DFT results

gas-phase dissociation Sn(NMe2)⁺ → Sn + NMe2⁺ / ωB97M-V//ωB97X-D3(BJ) (remark: not checked against measurements; an atom's spin-orbit lowering may be too small; a ground state's spin is unsure; the ion is taken intact, though it has a lower isomer) / dissociation energy at 0 K 4.97 eV